Ni₂LaBaAs₂ (P3̄m1, No. 164), Sn-for-As substitution, substitution level 1/8 by r²SCAN -> substitution energy E_sub 1.79 eV
W₃MoTa₄N₄ (I4mm, No. 107) by r²SCAN-L -> density of states N(E) averaged over approximately EF ± 0.4 eV 0.238 states/eV per atom
Ag₃RbTe₂ (C2/m, No. 12), (110) slab, 8.7 Å thick by TM (remark: doubtful: it includes the strain energy of another functional's geometry) -> γ_surf 0.38 J/m^2
Al₆CuNiPt₂ (Cm, No. 8) by r²SCAN -> density of states N(E) averaged over approximately EF ± 0.4 eV 0.191 states/eV per atom
Zn₂CdS₂Se (P6₃mc, No. 186) by r²SCAN -> average volume per atom 22.5 Å3/atom
Cu₆NiCo (P3m1, No. 156), (112̄0) slab, 6.2 Å thick by r²SCAN -> ⟨dNN⟩ 2.415 Å, height difference between the highest and lowest nuclei in the film 4.906 Å, minimum distance between any two atoms 2.311 Å
Mg6Pd2Cu (P-3m1), Au substituting for Cu, 1 in 4 by r²SCAN -> lattice parameter a 4.596 Å, lattice constant c 8.627 Å, avg. dopant–NN distance (8 neighbors) 2.753 Å, change in cell volume per atom 0.817 %
La3RhIn3Sn2 (P31m), neutral Sn vacancy, 27-atom cell by GGA-PBEsol -> density of states N(E) averaged over approximately EF ± 0.4 eV 0.544 states/eV per atom
mu-Fe₆Ta₇, (101̄1) slab, 4.2 Å thick by GGA-PBEsol -> γ_surf 3.35 J/m^2
CeSn (P63/mmc), (10-10) surface, 7.5 Å film by BEEF-vdW (remark: doubtful: it includes the strain energy of another functional's geometry) -> γ_surf 0.70 J/m^2
In₄CdAs₄Se (R3m, No. 160), (112̄0) slab, 8.6 Å thick by LDA -> ionization potential (IP) 5.23 eV
PdRh₈ (I4/mmm, No. 139), neutral interstitial B atom, rhodium-rich, 27 atoms/cell by GGA-PBEsol -> defect formation enthalpy ΔHf -0.11 eV